Computed values

* CoNi2Cu(100) slab (No. 139), film 7.0 angstroms in thickness: r2SCAN meta-GGA surface energy γ 2.14 J/m²
* Co3Ni2(10-11) slab (No. 166), film 4.2 angstroms in thickness: GGA-PBEsol surface energy γ 2.84 J/m²
* Ti2MoC3(001) slab (No. 62), film 4.6 angstroms in thickness: HSEsol (remark: doubtful: it includes the strain energy of another functional's geometry) surface energy γ 3.98 J/m²
* SrCa2Zn2(100) slab (No. 65), film 8.8 angstroms in thickness: PET-OMAD-S (machine-learned potential) surface energy γ 0.53 J/m²
* HfTi4C5(110) slab (No. 87), film 9.8 angstroms in thickness: HSE06 hybrid DFT (remark: doubtful: it includes the strain energy of another functional's geometry) surface energy γ 2.73 J/m²
* Y3Sn7(100) slab (No. 65), film 6.5 angstroms in thickness: GGA-PBEsol (remark: doubtful: the cells may differ in a second way, such as a distortion that only some of them made, so their differences needn't come from the stated change) surface energy γ 0.99 J/m²
* Ti3Te(111) slab (No. 221), film 11.8 angstroms in thickness: r2SCAN meta-GGA surface energy γ 1.27 J/m²
* SrCaGa2 (Amm2), (010) surface, 8.2 Å film: PET-MAD-S 1.6 (machine-learned potential) surface energy γ 0.79 J/m²
* YAgSe2(10-10) slab (No. 164), film 13.9 angstroms in thickness: GGA-PBEsol surface energy γ 0.62 J/m²
* Ti3Pt2NiSi3(010) slab (No. 44), film 12.2 angstroms in thickness: BEEF-vdW (remark: doubtful: it includes the strain energy of another functional's geometry) surface energy γ 2.04 J/m²
* Mg5ZnO6(110) slab (No. 115), film 4.0 angstroms in thickness: DFT-LDA (remark: doubtful: it includes the strain energy of another functional's geometry) surface energy γ 1.29 J/m²
* ScIn2GaN4 (C2/m), (010) surface, 4.8 Å film: r2SCAN meta-GGA surface energy γ 2.25 J/m²
* Ni3Sb(100) slab (No. 139), film 9.2 angstroms in thickness: r2SCAN meta-GGA surface energy γ 1.85 J/m²
* In2ZrTe3(010) slab (No. 12), film 6.4 angstroms in thickness: HSEsol (remark: doubtful: it includes the strain energy of another functional's geometry) surface energy γ 0.60 J/m²
* YbNi2Ge2(100) slab (No. 139), film 4.0 angstroms in thickness: rev-vdW-DF2 (remark: doubtful: it includes the strain energy of another functional's geometry) surface energy γ 1.31 J/m²
* RuNiCu2(11-20) slab (No. 160), film 7.7 angstroms in thickness: GGA-PBEsol surface energy γ 2.42 J/m²